First-principles data

Zr3TaSi4C8 in P1; SevenNet-l3i5 (machine-learned potential); volume: 12.9 Å³/atom
(100)-oriented YMnFeSi2 surface in I-4m2, thickness t = 3.8 Å; DFT-PBEsol; surface energy: 2.21 J/m2
TaNb2WCo8 in P3m1, niobium-site vanadium (next to 12 Co, 1 Nb and 3 W), 1 of 6 replaced; BEEF-vdW; density of states within about 0.4 eV of the Fermi level: 1.526 states/eV per atom
Mg4In4Sn in I4/mmm, neutral native tin interstitial (Sn_i), calculated in a cell of 27 atoms; rMS-RPBEl; density of states within about 0.4 eV of the Fermi level: 0.387 states/eV per atom
BaAuAl2Ge in I4mm, germanium-site arsenic (As_Ge), 1 of 5 replaced; hybrid DFT (HSE06); substitution energy: -0.50 eV
perovskite ZnGeO3 in Pnma, oxygen-site sulfur (S_O) (4-fold site), 1 of 24 replaced; OFR2; calculated widest gap near the Fermi level: 1.655 eV; calculated gap between filled and empty levels: 1.655 eV
Tl2MnSnBr6 in R-3; DFT (r2SCAN) (remark: doubtful); mean electron effective mass: 0.69 m_e
CdI2 in P-3m1, sheet, 4 layers; rev-vdW-DF2; ionization energy: 6.49 eV
ordered NbMoS1.5Se2.5 in P3m1, selenium-site arsenic (As_Se) (site 2 of 5), 1 of 15 replaced; PET-OMat-S (machine-learned potential) (remark: doubtful: it includes the strain energy of another functional's geometry); substitution energy: 1.14 eV
(010)-oriented Ba2SiO4 surface in P21/m, thickness t = 5.7 Å; hybrid DFT (HSE06); calculated band gap: 4.38 eV
In2GaN3 in P-4m2, indium-site zinc (Zn_In) (site 3 of 3), 1 of 16 replaced; r2SCAN+D3(BJ)-ATM; calculated widest gap near the Fermi level: 0.347 eV; calculated gap between filled and empty levels: 0.000 eV
Fe4Co2SiGe in P-4m2; DFT-PBEsol; volume: 10.9 Å³/atom
CaMgAuIn in C2/m, (110) surface, 4.1 Å film; rMS-RPBEl (remark: doubtful); density of states within about 0.2 eV of the Fermi level: 0.710 states/eV per atom
Ba2MgMoO6 in Fm-3m, magnesium-site zinc (Zn_Mg), 1 of 4 replaced; DFT-PBEsol; substitution energy: 3.02 eV
Pb8STe7 in P-1, neutral Te-on-Pb antisite (site 4 of 4), 32-atom cell; DFT (r2SCAN); calculated widest gap near the Fermi level: 0.464 eV; calculated gap between filled and empty levels: 0.464 eV
Co7Ge2Si2 in P-6m2, neutral cobalt vacancy (V_Co) (next to 5 Co, 3 Ge and 3 Si), calculated in a cell of 33 atoms; DFT (r2SCAN); mean outward shift of the defect site's first shell of neighbours: -0.050 Å; largest shift of a host atom: 0.201 Å
La14InSn in P4/mmm, neutral native indium interstitial (In_i), calculated in a cell of 32 atoms; DFT-PBEsol; density of states within about 0.4 eV of the Fermi level: 1.297 states/eV per atom
MgScNi4 in F-43m, neutral scandium-on-nickel antisite (Sc_Ni), calculated in a cell of 24 atoms; DFT (r2SCAN); mean outward shift of the defect site's first shell of neighbours: 0.035 Å; largest shift of a host atom: 0.141 Å
(10-11)-oriented Ir2PdSn4 surface in R-3m, thickness t = 3.6 Å; hybrid DFT (HSE06); work function: 4.21 eV
(100)-oriented Pd3Au3Cu2 surface in Immm, thickness t = 3.9 Å; DFT-PBEsol; density of states within about 0.2 eV of the Fermi level: 0.660 states/eV per atom
zinc-blende GaN in F-43m, Mn substituting for Ga, 1 in 16; DFT (LDA); net spin moment of the cell: 4 μB; largest spin moment on one atom: 3.356 μB
(100)-oriented Ni6SnTe2 surface in I4mm, thickness t = 5.6 Å; DFT (r2SCAN); mean distance to the nearest neighbour: 2.464 Å; distance between the film's outermost nuclei: 4.574 Å; shortest distance between two atoms: 2.345 Å
Na2MgSnSe4 in I-4; DFT (r2SCAN); formation energy: -1.06 eV/atom
Ru6RhAl7 in P4/mmm, ruthenium-site nickel (Ni_Ru) (site 3 of 3), x_Ni = 8.33%; DFT (r2SCAN); density of states within about 0.4 eV of the Fermi level: 0.577 states/eV per atom